Computed values

With learned potential, on a structure that it relaxed and DFT didn't, we obtain for the (11-20) surface of Ba12CaAu7 (R-3) a hydrogen adsorption energy predicted by a machine-learning interatomic potential on a structure optimised by the potential rather than by DFT of -0.491 eV, a ML-potential ΔE_ads(CO) on the ML-relaxed, not DFT-relaxed, structure of -0.96 eV and an adsorption energy difference (H minus CO) from a machine-learning interatomic potential at its own optimized geometry without DFT reoptimization of 0.47 eV. Calculations on the (001) surface of Al2Ir2Nd (P4/nmm) with learned potential, on a structure that it relaxed and DFT didn't yield a hydrogen adsorption energy predicted by a machine-learning interatomic potential on a structure optimised by the potential rather than by DFT of -0.77 eV. With learned potential, on a structure that it relaxed and DFT didn't, we obtain for the (010) surface of ScNiAl2 (Cmcm) a hydrogen adsorption energy predicted by a machine-learning interatomic potential on a structure optimised by the potential rather than by DFT of -0.49 eV, a ML-potential ΔE_ads(CO) on the ML-relaxed, not DFT-relaxed, structure of -1.52 eV and an adsorption energy difference (H minus CO) from a machine-learning interatomic potential at its own optimized geometry without DFT reoptimization of 1.03 eV. With learned potential, on a structure that it relaxed and DFT didn't, we obtain for the (10-10) surface of Mo3KSe3 (P63/m) a hydrogen adsorption energy predicted by a machine-learning interatomic potential on a structure optimised by the potential rather than by DFT of 1.12 eV, a ML-potential ΔE_ads(OH) on the ML-relaxed, not DFT-relaxed, structure of 0.618 eV and an adsorption energy difference (H minus OH) from a machine-learning interatomic potential at its own optimized geometry without DFT reoptimization of 0.50 eV. With learned potential, on a structure that it relaxed and DFT didn't, we obtain for the (0001) surface of Ca6Co6IBr2 (P-6m2) (slab: large) a hydrogen adsorption energy predicted by a machine-learning interatomic potential on a structure optimised by the potential rather than by DFT of -0.40 eV, a sulfur adsorption energy predicted by a machine-learning interatomic potential on a structure optimised by the potential rather than by DFT of -1.56 eV and an E_ads(H) − E_ads(S) from an MLIP (MLIP-relaxed structure, no DFT relaxation) of 1.16 eV. Calculations on the (110) surface of trirutile-type Ta2NiO6 (slab: large) with learned potential, on a structure that it relaxed and DFT didn't yield a hydrogen adsorption energy predicted by a machine-learning interatomic potential on a structure optimised by the potential rather than by DFT of -1.05 eV. Calculations on the (11-21) surface of Ru2ZnO6 (P321) (slab: large) with learned potential, on a structure that it relaxed and DFT didn't yield a hydrogen adsorption energy predicted by a machine-learning interatomic potential on a structure optimised by the potential rather than by DFT of -2.10 eV. Calculations on the (010) surface of Ga2NiEr (Cmcm) with learned potential, on a structure that it relaxed and DFT didn't yield a hydrogen adsorption energy predicted by a machine-learning interatomic potential on a structure optimised by the potential rather than by DFT of -0.32 eV, a ML-potential ΔE_ads(CO) on the ML-relaxed, not DFT-relaxed, structure of -1.05 eV and an adsorption energy difference (H minus CO) from a machine-learning interatomic potential at its own optimized geometry without DFT reoptimization of 0.73 eV. Calculations on the (0001) surface of PtCu6 (R-3) with learned potential, on a structure that it relaxed and DFT didn't yield a hydrogen adsorption energy predicted by a machine-learning interatomic potential on a structure optimised by the potential rather than by DFT of -0.344 eV, a ML-potential ΔE_ads(CO) on the ML-relaxed, not DFT-relaxed, structure of -1.34 eV and an adsorption energy difference (H minus CO) from a machine-learning interatomic potential at its own optimized geometry without DFT reoptimization of 1.00 eV. Calculations on the (010) surface of Rh3Li (Imm2) with learned potential, on a structure that it relaxed and DFT didn't yield a hydrogen adsorption energy predicted by a machine-learning interatomic potential on a structure optimised by the potential rather than by DFT of -0.893 eV.